Interstitial C in TbNi3GaB in P6/mmm was studied in r2SCAN (remark: 4f moments left out), where its total magnetic moment of the cell with one extra C atom relative to the pristine cell equals 0.00 μB.